Computed values

Formula	Symmetry	System	Theory	Remark	Result
KLiSnS$_{2}$	C2/m	-	optB88-vdW	-	volume 27 Å³ per atom
CoMn$_{3}$Ni$_{4}$	P4/mmm	+0.8% uniaxial strain along [110]	OFR2	not the ground state	density of states within about 0.2 eV of the Fermi level 1.095 states/eV per atom; spin polarisation near the Fermi level 22.23 %; largest spin moment on one atom 1.946 μB
BaLaTi$_{2}$O$_{6}$	P4/mmm	-	PBEsol	-	elastic constant C33 352.9 GPa; elastic constant C44 97.19 GPa; Poisson's ratio (Hill average) 0.269; longitudinal speed of sound in a polycrystal 7.175 km/s; transverse speed of sound in a polycrystal 4.036 km/s; elastic Debye temperature 580.5 K
Ag$_{3}$Si	Cmmm	-	PBEsol	-	density of states within about 0.2 eV of the Fermi level 0.315 states/eV per atom; shear modulus (Hill average) 25.29 GPa; Young's modulus (Hill average) 70.78 GPa; Drude plasma energy (mean over directions) 7.599 eV; resistivity times mean free path, ρλ (mean over directions) 9.443 10⁻¹⁶ Ω m²; Poisson's ratio (Hill average) 0.399
InGaBAs$_{3}$	Imm2	-	PBEsol	without LO-TO splitting	highest zone-center phonon frequency 556 cm⁻¹
BaCdOS	P6$_{3}$mc	-	SevenNet-l3i5 (machine-learned potential)	-	elastic constant C44 21.38 GPa; Poisson's ratio (Hill average) 0.326; longitudinal speed of sound in a polycrystal 3.920 km/s; transverse speed of sound in a polycrystal 1.992 km/s; elastic Debye temperature 228.2 K
Cd3Mg2S4Se	R3m	-	PBEsol	-	lowest optical phonon at the zone centre (negative if imaginary) 27.08 cm⁻¹
YScAl$_{2}$N$_{4}$	P4/mmm	-	PBEsol	-	volume 11 Å³ per atom
YGaSe$_{2}$	R$\bar{3}$m	-	r2SCAN	-	lowest optical phonon at the zone centre (negative if imaginary) 62.21 cm⁻¹
KTlH2Cl4	I422	-	HSE06	-	volume 25 Å³ per atom
SrZrO$_{3}$	Imma	-	HISS	-	calculated band gap 6.0 eV
NaAgCdSiO$_{4}$	I$\bar{4}$	-	r2SCAN	-	hole mass (harmonic mean over directions) 3.211 m_e
MgCd$_{2}$Zn$_{5}$O$_{8}$	P3m1	-	r2SCAN	-	lowest optical phonon at the zone centre (negative if imaginary) 26.23 cm⁻¹; mean lattice thermal conductivity at 300 K 12.07 W/(m K); lattice thermal conductivity across the c axis at 300 K 15.62 W/(m K); lattice thermal conductivity along the c axis at 300 K 4.973 W/(m K); mean lattice thermal conductivity at 300 K with a single isotope of each element 12.84 W/(m K)
K$_{2}$TlGaSe$_{6}$	Cm	-	HSE06	doubtful: the cell and its end members may not have kept one structure	energy of mixing from KTlSe3 and KGaSe3 in the Cmc21 structure 72.29 meV/atom
Fe$_{5}$Al$_{4}$Si	P4/mmm	-	PBEsol+SOC	-	density of states within about 0.2 eV of the Fermi level 1.010 states/eV per atom; largest spin moment on one atom 0.756 μB; largest orbital moment on one atom, in size 0.041 μB
Ti$_{3}$Ru$_{3}$IrRh$_{2}$Al$_{3}$	Imm2	-	PET-OMat-S (machine-learned potential)	-	bulk modulus 206 GPa